Crystal	Symmetry	Case	Functional	Remark	Result
gas-phase insertion Si(CH3)3(N(CH3)2) + GeH2 → CH3GeH2Si(CH3)2N(CH3)CH3	-	-	ωB97X-D3(BJ)	-	ΔS$_r$(T = 298 K, P = 1 bar) -150.7 J/(mol K); ΔZPVE from reactants to products 14.1 kJ/mol
hydroxyl-terminated monoclinic HfO$_2$($\bar{1}$11) with 2.3 terminal and 2.3 bridged OH per nm²	-	band of the Hf-O stretch of OH bonded to two Hf (mixed with the bend of OH bonded to two Hf; the higher in wavenumber of 2 such; one mode per cell) at the reacting site after the step O-H* + HfCl4 → O-HfCl3* + HCl, supercell cross-section 1.3 nm²	PBEsol	not checked against measurements; the product may have lower forms; less sure, as it couples to atoms that were held	surface-normal component of the infrared intensity per cell 0.4 km/mol
hydroxylated α-Al2O3(0001), with 15.3 bridging OH per nm²	-	band of the bend of OH bonded to two Al (the 3rd highest in wavenumber of 3 such; 2 modes per cell) at the reacting site after the step O-H* + SiPh(OMe)3 → O-SiPh(OMe)2* + MeOH, 1.4 nm² cell	r²SCAN+rVV10	such values missed their lab check in r2SCAN+rVV10; the product may have lower forms	intensity-weighted band centre (harmonic) 852 cm⁻¹; harmonic vibrational frequency upon H-to-D isotopic substitution 648 cm⁻¹
initially bare 4H-SiC(11-20), after adsorbing 14.9 HF per nm²	-	reaction HF(g) → HF(surface, split or whole), 1.07 nm² cell	RPBE//r²SCAN+rVV10	r2SCAN+rVV10 missed its lab check on metals; a rebuilt layer, which a real surface needn't reach	mean ΔE$_{rxn}$ from zero up to this coverage -2.29 eV; average reaction energy from 11.2 per nm² to this coverage -1.38 eV
amorphous phase of In-Ga-Zn-O with 3:2:1 cation stoichiometry	-	In atom (bonded to 6 O; 3.61 Å from the defect) at interstitial H (charge -1; as a hydroxyl; nearest metals Ga at 2.4 Å, In at 2.7 Å, Ga at 2.8 Å, Ga at 3.0 Å and Ga at 3.0 Å)	r2SCAN	not checked against measurements; a learned potential made the glass; metals trap two of the electrons, and in HSE06 such forms are almost never as stable as charge +1; without the cell's charged background, about 0.2 eV higher per unit of positive charge; with the core hole its sign may differ	In 1s binding energy shift in the initial-state approximation, relative to the In mean in the pristine film -0.04 eV; ΔE$_B$(In 1s, initial state) with respect to the same site in the defect-free cell -0.10 eV
bulk CdTe (F-43m) in which 3.12% of the tellurium sites are occupied by antimony (impurity density 4.5×10²⁰ cm⁻³)	-	neutral dopants in a periodic supercell, lattice constants fixed at the undoped r2SCAN+rVV10 values, without SOC	TASK on r²SCAN geometries	not checked against measurements	impurity scattering potential for holes (rms matrix element times cell volume) at q = 0.48 Å⁻¹ and 0.18 eV from the valence band edge 160 eV Å³
short-circuited Pt(001)/PbTiO$_3$(001)/Pt(001) capacitor with a tetragonal P4mm film	-	17 cation planes thick, ending in TiO2, fcc Pt strained to fit the film, abrupt single-domain model, with Al in place of all the outermost cations at its top interface, polarized toward the top interface, reached by spontaneous reversal from the opposite polarity	r²SCAN+rVV10	the same calculation in HSE06 missed its lab check; carriers spilled into the film in r2SCAN+rVV10, so barriers and fields reflect a pinned band edge, not the interface	electron injection barrier at the electrode from which the polarization points away 0.69 eV; n-type SBH (polarization into the interface) -0.09 eV; hole barrier height for polarization directed away from the interface 1.31 eV; hole barrier height for polarization directed toward the interface 2.09 eV
SiO$_2$ on (001)-oriented Si (structure model 2)	-	Si dangling bond (backed by three Si, a model of the Pb1 centre) with added H near the interface, in the silicon, 1.1 Å away from interface 2	HSE06	one site in one model; a lower structure may be missing; this method missed its lab check	energy gain on capture of a free H atom (positive if bound) without change of the charge state 0 3.30 eV; binding energy referenced to a single H atom in vacuum (p-type limit with E$_F$ at the Si VBM, positive for exothermic binding) 3.25 eV; binding energy relative to an isolated H atom with the Fermi level at Si midgap (positive = bound) 3.30 eV; energy required to remove H as a free atom with E$_F$ at the bottom of the Si conduction band 3.30 eV
diamond cubic elemental silicon	Fd$\bar{3}$m, no. 227	F interstitial complexed with substitutional Pt, net spin moment: 0 μB for charge +1, 1 μB for charge 0, metastable defect configuration for charge +1	r²SCAN + one-dimensional multiphonon theory with HSE06 coupling	from an extrapolated curve; other routes probably dominate; such values missed their lab check badly, and real capture can be far faster	direct multiphonon electron capture cross-section at 300 K, charge state +1 2.5e-17 cm²; σ$_p$ (direct multiphonon, 300 K, q = 0) 6e-18 cm²
clean Si$_{0.25}$Ge$_{0.75}$(001)-2×1 slab	-	band of the Si-C stretch of CH3 bonded to Si (mixed with the wag of SiH2 bonded to C and Si; one mode per cell) at the reacting site after the step SiH3CH3(g) → SiH2CH3* + H* (at the two atoms of one dimer (bare Si and bare Si)), supercell cross-section 2.5 nm²	rev-vdW-DF2	the product may have lower forms	harmonic vibrational frequency 685 cm⁻¹
rhombohedral perovskite lanthanum aluminium oxide	-	Si incorporated on the Al sublattice complexed with Mg incorporated on the Al sublattice, lowest-energy structure taken separately for each charge	HSE06	rough, as the host's stress is far from linear; not checked against measurements	hydrostatic strain-induced shift in formation energy for charge state q = 0 at ΔV/V = -1.5% 42 meV; hydrostatic strain-induced shift in formation energy for charge state q = 0 at ΔV/V = +1.5% -45 meV; formation enthalpy change of the defect in charge state 0 with +2% equibiaxial strain in the (001) plane -119 meV; formation enthalpy change of the defect in charge state 0 with uniaxial loading along [100] to -1% strain, preferred orientation 2 meV; formation enthalpy change of the defect in charge state 0 with uniaxial loading along [100] to +1% strain, preferred orientation -15 meV
wurtzite aluminium nitride	-	Zn incorporated on the Al sublattice complexed with Zn incorporated on the Al sublattice, charge +1, spin 3/2, about Cs symmetry, nucleus: Zn with 4 N at 1.93 to 2.17 Å, part of the defect, 2.17 Å from the atom with the most spin, mean of 2 alike	HSE06	the isotropic part lacks core polarization	principal component of A(⁶⁷Zn) with the smallest absolute value -33.6 MHz; ⁶⁷Zn principal hyperfine coupling constant (intermediate in magnitude) -35.9 MHz; ⁶⁷Zn A-tensor principal value (largest by magnitude) -40.7 MHz
SiO$_2$/4H-SiC(1$\bar{1}$00)	-	C atom (bonded to 4 Si at 1.80 to 1.91 Å; 1.8 Å from the defect's centre; 0.3 Å into the 4H-SiC from the interface) at a Si dangling bond (backed by three C) (charge +1; 0.6 Å into the 4H-SiC from the interface) in a stack	PBEsol ΔSCF on HSE06 geometries	atoms' shifts narrowly missed their lab check; one small model of the interface	C 1s BE shift vs. the same atom without the defect 0.95 eV; ΔE$_B$^initial(C 1s) vs. the same atom without the defect 1.07 eV; C 1s ΔBE, final-state part (with defect minus without, same atom) -0.12 eV
amorphous In-Ga-Zn oxide (In:Ga:Zn = 2:3:1)	-	Ga atom (bonded to 5 O; 3.59 Å from the defect) at an O vacancy (charge 0; the missing O was bonded to 1 In, 2 Ga and 1 Zn; nearest metals In at 1.6 Å, Ga at 1.7 Å, Ga at 2.3 Å, Zn at 2.8 Å and Ga at 3.4 Å)	r2SCAN	not checked against measurements; a learned potential made the glass; with the core hole its sign may differ	Ga 1s binding energy shift in the initial-state approximation, relative to the Ga mean in the pristine film 0.12 eV; ΔE$_B$(Ga 1s, initial state) with respect to the same site in the defect-free cell -0.09 eV
($\bar{1}$11)-oriented β-ZrF$_4$ surface	-	reaction Zr* + 4 F* + 3 Ga(NMe2)3(g) → Zr vacancy + ZrF(NMe2)3(g) + 3 GaF(NMe2)2(g) at a top Zr atom (originally bonded to 6 F), 1.80 nm^2 surface supercell	rev-vdW-DF2//r²SCAN+rVV10	r2SCAN+rVV10 missed its lab check on which materials etch	ΔE$_{overall}$ per atom removed 3.35 eV
O adatom on Mo(321) already carrying 5.4 I atoms/nm²	-	cell cross-section 1.11 nm^2	rev-vdW-DF2	-	smallest bond length between O of the adsorbate and Mo of the surface 1.99 Å
formation of W(SiF$_2$CH$_3$)(CH$_3$)$_5$ from W(CH$_3$)$_6$ and SiF$_2$ via gas-phase insertion	-	-	ωB97X-D3(BJ)	-	W–C interatomic distance for the bond that reacts in the first reactant 2.13 Å; Mayer's bond order for the reacting tungsten-carbon bond in the first-listed reactant 1.09; Hirshfeld partial charge on the W atom of the first reactant 0.64 e
amorphous In-Zn mixed oxide with a molar In-to-Zn ratio of 2:1	-	O atom (bonded to 3 In and 1 Zn; 3.06 Å from the defect) at interstitial H (charge -1; as H on metal; nearest metals In at 1.9 Å, In at 2.0 Å, In at 2.2 Å, In at 3.0 Å and Zn at 3.3 Å)	r2SCAN	not checked against measurements; a learned potential made the glass; usually not the lowest form at this charge; includes a lasting rearrangement of the glass; without the cell's charged background, about 0.2 eV higher per unit of positive charge; with the core hole its sign may differ	O 1s binding energy shift in the initial-state approximation, relative to the O mean in the pristine film -0.25 eV; ΔE$_B$(O 1s, initial state) with respect to the same site in the defect-free cell 0.09 eV
vapor-phase protonolysis of Rh(Me-amd)(CO)$_2$ with CH$_3$SH, releasing N,N'-dimethylacetamidine (HMe-amd) and leaving Rh(CH$_3$S)(CO)$_2$	-	HMe-amd: N,N'-dimethylacetamidine, Me-amd: N,N'-dimethylacetamidinate	PW6B95-D3(BJ)//ωB97X-D3(BJ)	the same calculation in ωB97M-V missed its lab check on transition metals' reaction enthalpies	reaction enthalpy ΔH$_r$ (298 K) 44.4 kJ/mol
threefold-coordinated Si with back bonds to one Ge, one O and one Si near the interface of HfO$_2$/SiO$_2$ on Si-strained Si$_{0.5}$Ge$_{0.5}$(001)	-	0.7 Å into the Si0.5Ge0.5 from interface 1, the upper (001) face of Si0.5Ge0.5 against SiO2, total charge +1, reaction: Si-H + H on an anion → bare Si + H2	r²SCAN + harmonic transition-state theory	one path at one site in one model; only H's modes are counted, with one too many at the saddle; no tunnelling; the same calculation in HSE06 missed its lab check	KIE (k$_H$/k$_D$) of the forward reaction at 125 °C 1.8; KIE (k$_H$/k$_D$) of the forward reaction at 400 °C 1.3; kinetic isotope effect on the reverse rate constant, k$_H$/k$_D$, at 125 °C 1.1; kinetic isotope effect on the reverse rate constant, k$_H$/k$_D$, at 400 °C 1.2
cubic cadmium(II) telluride	-	Na incorporated on the Cd sublattice, using elemental reference phases for the atomic chemical potentials	r²SCAN+rVV10 with HSE06 band edges	not checked against measurements	defect formation energy E^f for a mid-gap Fermi level -0.07 eV; most stable charge state with the Fermi level at midgap -1 e
reaction CO* → C* + O* on Al-terminated RuAl(100) precovered with 11.2 CO per nm²	-	cell cross-section 1.07 nm^2	r²SCAN+rVV10//rev-vdW-DF2	the same calculation in rev-vdW-DF2 missed its lab check on clean surfaces' barriers; an adsorbed state may be short-lived; the layer rearranges into a higher form than its reference, and a lower one may exist; the surface itself rearranges	reverse barrier height, E$_b$,rev, from products at infinite separation on the surface 1.61 eV
amorphous In-Zn oxide (In:Zn = 1:5)	-	Zn atom (bonded to 3 O; to 4 O without the defect; 3.76 Å from the defect) at an O vacancy holding two H (charge +2; as one H on metal and a hydroxyl; the missing O was bonded to 4 Zn; nearest metals Zn at 1.7 Å, Zn at 2.0 Å, Zn at 2.2 Å, Zn at 2.6 Å and In at 3.1 Å)	HSE06 on r²SCAN geometries	such values missed their lab check; a learned potential made the glass; includes a lasting rearrangement of the glass	QCC C_Q for Zn-67 50.0 MHz
hydroxylated hexagonal La$_2$O$_3$(0001) (10.0 OH/nm²)	-	Cl atom (in Cl4Ta; bonded to Ta; one of 4 alike) of the adsorbed product of the step O-H* + TaCl5 → O-TaCl4* + HCl, surface coverage 0.83 nm⁻²	HSE06 ΔSCF on r²SCAN+rVV10 geometries	not checked against measurements; one of several forms of this termination; the surface is metastable, as it has a lower form; the product may have lower forms; a little less sure, as it converged slowly	core-level Cl 2p3/2 binding-energy shift relative to Cl bonded to Ta in gaseous TaCl$_5$, a mean over 5 such atoms -2.23 eV
Zr	P63/mmc	dissolved Be	PBEsol on r²SCAN geometries	the same calculation in r2SCAN missed its lab check on differences between solutes	Q$_{vac}$ (equilibrium, from the most stable site) 3.17 eV
otherwise clean AlAs(110)	-	reaction CH3* + H* → CH4(g) (recombinative desorption) at two top atoms that face each other across a trough (Al-CH3 and As-H), 1.36 nm² cell	RPBE//r²SCAN+rVV10	not checked against measurements	energy of reaction including desorption of the gaseous product -0.85 eV; energy of reaction to the adsorbed products, without desorption -0.71 eV; desorption energy E$_{des}$ of the gaseous product -0.14 eV
wurtzite zinc monoxide	P6$_3$mc, no. 186	O-site vacancy complexed with S incorporated on the O sublattice, net spin moment: 0 μB for charge +2, 1 μB for charge +1, metastable defect configuration for charge +1	DD-r²SCAN	one charge is never the lowest (negative U)	ΔQ (+2/+1) 6.65 amu^½ Å; maximum atomic displacement between charge states +2 and +1 0.47 Å
bixbyite diindium trioxide	-	Ti incorporated on the In sublattice complexed with C incorporated on the O sublattice, charge +2, spin 1/2, on the In site with 6 O at a mean 2.19 Å, about C1 symmetry, nucleus: In with 5 O at 2.09 to 2.18 Å, 3.5 Å from the atom with the most spin	HSE06	the isotropic part lacks core polarization	¹¹⁵In hyperfine A-tensor eigenvalue with the smallest absolute value 12.3 MHz; ¹¹⁵In A-tensor principal component (middle in magnitude) 12.8 MHz; largest-magnitude principal value of the ¹¹⁵In hyperfine tensor 21.0 MHz
otherwise Cl-covered Ge(001)-2×1	-	reaction NH3(g) → NH2* + H* (dissociative adsorption) at the two atoms of one dimer (bare Ge and bare Ge), 2.56 nm² cell	HSE06-D3(BJ)//r²SCAN+rVV10 with a ωB97M-V cluster correction	r2SCAN+rVV10 missed its lab check on barriers	activation energy with respect to the adsorbed reactant 1.93 eV; TS energy vs. separated reactants 0.04 eV; reverse reaction barrier 1.34 eV
amorphous In-Ga mixed oxide with a molar In-to-Ga ratio of 3:1	-	O atom (bonded to 2 In and 1 Ga; 2.66 Å from the defect) at interstitial H (charge +1; as a hydroxyl; nearest metals Ga at 2.2 Å, In at 2.6 Å, In at 2.6 Å, In at 2.7 Å and In at 2.7 Å)	r2SCAN	such values missed their lab check; a learned potential made the glass	¹⁷O quadrupolar coupling constant C_Q 4.47 MHz; η$_Q$ 0.29
bare (100) surface of MgO	-	ordered monolayer of the carboxylic acid C11H5F17O2 (R-COOH → RCOO* + H*, R = 1H,1H,2H,2H-perfluorodecyl, H* on a surface anion)	optB88-vdW on rev-vdW-DF2 geometries	not checked against measurements; a small difference, which magnifies errors	ΔE$_{rxn}$ per additional molecule for a coverage change from 2.84 to 3.25 nm⁻² (exothermic if negative) -2.8 eV; ΔE$_{rxn}$ per additional molecule for a coverage change from 3.25 to 3.79 nm⁻² (exothermic if negative) -2.8 eV
clean (10$\bar{1}$0) surface of GaN	-	surface Ga atom (bonded to 3 N, and to S of the adsorbate; 0.1 Å below the adsorbate-free surface's top heavy atom) beside intact adsorbed EtSH, surface coverage 1.01 nm⁻²	r²SCAN on r²SCAN+rVV10 geometries	at best metastable, as a reacted form is lower	ground-state QTAIM charge of Ga 1.53 e; net Bader charge of the core-ionized gallium atom, core-hole charge included 1.82 e